compound & case & method & remark & result \\
\hline
amorphous Ga-Zn-O with Ga:Zn = 5:1 & Ga atom (bonded to 4 O; 3.01 Å from the defect) at an O vacancy holding one H (charge +1; as H on metal; the missing O was bonded to 3 Ga; nearest metals Ga at 1.6 Å, Ga at 1.9 Å, Ga at 3.0 Å, Ga at 3.2 Å and Ga at 3.6 Å) & HSE06 on r2SCAN geometries & such values missed their lab check; a learned potential made the glass; includes a lasting rearrangement of the glass & quadrupole coupling C_Q of ⁷¹Ga 15.6 MHz \\
amorphous Ga-Zn oxide (Ga:Zn = 1:2) & Ga atom (bonded to 4 O; 3.70 Å from the defect) at an O vacancy with one H 2.4 Å away (charge -1; as H on metal; the missing O was bonded to 1 Ga and 3 Zn; the metals nearest to the vacant site are Zn at 1.6 Å, Ga at 1.8 Å, Zn at 2.0 Å, Zn at 2.5 Å and Zn at 3.5 Å) & HSE06 on r2SCAN geometries & such values missed their lab check; a learned potential made the glass; metals trap two of the electrons, and in HSE06 such forms are almost never as stable as charge +1 & quadrupole coupling C_Q of ⁷¹Ga -21.2 MHz \\
amorphous In-Ga-Zn-O (In:Ga:Zn = 3:2:1) & Ga atom (bonded to 4 O at 1.82 to 1.83 Å), defect-free, quenched sample 8 & LAK on r2SCAN geometries & such values missed their lab check; a learned potential made the glass & quadrupole coupling C_Q of ⁷¹Ga 10.0 MHz \\
amorphous In-Ga-Zn-O (In:Ga:Zn = 1:4:1) & Ga atom (bonded to 4 O; 2.99 Å from the defect) at interstitial H (charge -1; as H on metal; nearest metals Ga at 1.8 Å, In at 1.9 Å, Ga at 2.8 Å, Ga at 3.0 Å and Zn at 3.2 Å) & r2SCAN meta-GGA & such values missed their lab check; a learned potential made the glass; usually not the lowest form at this charge & quadrupole coupling C_Q of ⁷¹Ga 14.9 MHz; field-gradient asymmetry η 0.15 \\
amorphous In-Ga-O with In:Ga = 1:5 & Ga atom (bonded to 5 O; 3.82 Å from the defect) at an O vacancy (charge 0; the missing O was bonded to 3 Ga; nearest metals Ga at 1.5 Å, Ga at 1.7 Å, Ga at 1.9 Å, Ga at 3.6 Å and Ga at 3.6 Å) & LAK on r2SCAN geometries & such values missed their lab check; a learned potential made the glass & quadrupole coupling C_Q of ⁷¹Ga -19.1 MHz \\
glassy Ga$_{2}$O$_{3}$ & Ga atom (bonded to 4 O at 1.81 to 1.86 Å), defect-free, quenched sample 8 & LAK on r2SCAN geometries & such values missed their lab check; a learned potential made the glass & quadrupole coupling C_Q of ⁷¹Ga -14.4 MHz \\
amorphous In-Ga-Zn-O (In:Ga:Zn = 2:1:1) & Ga atom (bonded to 5 O; 3.91 Å from the defect) at an O vacancy holding one H (charge +1; as H on metal; the missing O was bonded to 3 In and 1 Zn; nearest metals In at 2.0 Å, Zn at 2.0 Å, In at 2.3 Å, In at 2.4 Å and Ga at 3.2 Å) & LAK on r2SCAN geometries & such values missed their lab check; a learned potential made the glass & quadrupole coupling C_Q of ⁷¹Ga 14.3 MHz \\
amorphous In-Ga-Zn-O (In:Ga:Zn = 1:2:1) & Ga atom (neighbours O at 1.79, 1.84 and 1.91 Å; H at 1.61 Å; nearest metal Ga at 2.82 Å; 1.61 Å from the defect) at an O vacancy holding one H (charge +1; as H on metal; the missing O was bonded to 1 In and 2 Ga; nearest metals Ga at 1.9 Å, In at 2.1 Å, Ga at 2.4 Å, Zn at 2.8 Å and In at 3.6 Å) & r2SCAN meta-GGA & such values missed their lab check; a learned potential made the glass & quadrupole coupling C_Q of ⁷¹Ga 19.9 MHz; field-gradient asymmetry η 0.79 \\
amorphous Ga-Zn-O with Ga:Zn = 2:1 & Ga atom (bonded to 4 O at 1.81 to 1.90 Å) (the higher in coupling of 2 such), defect-free, quenched sample 8 & LAK on r2SCAN geometries & such values missed their lab check; a learned potential made the glass & quadrupole coupling C_Q of ⁷¹Ga 13.7 MHz \\
amorphous Ga-Zn-O with Ga:Zn = 1:1 & Ga atom (bonded to 4 O; 3.67 Å from the defect) at an O vacancy (charge 0; the missing O was bonded to 1 Ga and 2 Zn; nearest metals Ga at 1.4 Å, Zn at 1.5 Å, Zn at 1.8 Å, Ga at 3.3 Å and Ga at 3.4 Å) & HSE06 on r2SCAN geometries & such values missed their lab check; a learned potential made the glass & quadrupole coupling C_Q of ⁷¹Ga -13.4 MHz \\
amorphous In-Ga-O with In:Ga = 1:2 & Ga atom (bonded to 4 O; to 5 O without the defect; 2.55 Å from the defect) at an O vacancy (charge 0; the missing O was bonded to 2 In and 2 Ga; nearest metals Ga at 1.5 Å, In at 1.8 Å, In at 2.2 Å, Ga at 2.5 Å and Ga at 3.7 Å) & HSE06 on r2SCAN geometries & such values missed their lab check; a learned potential made the glass & quadrupole coupling C_Q of ⁷¹Ga 24.3 MHz \\